Calculated properties

[rev-vdW-DF2//r2SCAN+rVV10] tris(N,N'-diisopropylformamidinato)yttrium adsorbed on α-cristobalite SiO2(101) with 4.9 single silanols per nm², coverage 0.61 per nm², intact (remark: the same calculation in r2SCAN+rVV10 missed its lab check): adsorption energy, negative when adsorption is favourable = -1.00 eV